| Compound | Symmetry | Case | Theory | Ti-site substitutional solution enthalpy of Y [eV] | Solution energy of Y on the Ti site at saturation [eV] | ΔV per Y-for-Ti substitution [Å^3] |
|---|---|---|---|---|---|---|
| Ti3SiN | #63 | isolated Y impurity | DFT (LDA) | 0.99 | 1.57 | 10.4 |